Computed values

Nb3MoW2Ru3Ni3 (P-1, no. 2) | vdW-DF2 (remark: doubtful: it includes the strain energy of another functional's geometry) | mixing energy relative to NbMoRuNi and NbWRuNi in the Pmmm structure -0.836 meV atom⁻¹